1. MgZnO$_2$, Pmc2₁ phase, with 12.5% of Mg replaced by Nb (2.6 × 10^21 cm^-3), ordered alloy, periodic array of neutral dopants, at the undoped r2SCAN lattice, no spin-orbit coupling: LAK on r2SCAN geometries (remark: the same calculation in HSE06 missed its lab check) optical effective mass along a of the undoped host in the rigid-band approximation at the same electron concentration 0.587 m_e, rigid-band optical effective mass of the undoped host along the b axis at the same electron density 0.606 m_e, optical effective mass along the c axis (undoped host, rigid bands, same electron concentration) 0.596 m_e
2. Zr_Mg-doped MgZnO$_2$ (Pmc2_1, 3.12% of Mg sites, 6.6×10^20 cm^-3), ordered alloy, periodic array of neutral dopants, at the undoped r2SCAN lattice, no spin-orbit coupling: TASK on r2SCAN geometries (remark: the same calculation in HSE06 missed its lab check) optical effective mass along a of the undoped host in the rigid-band approximation at the same electron concentration 0.502 m_e, rigid-band optical effective mass of the undoped host along the b axis at the same electron density 0.531 m_e, optical effective mass along the c axis (undoped host, rigid bands, same electron concentration) 0.513 m_e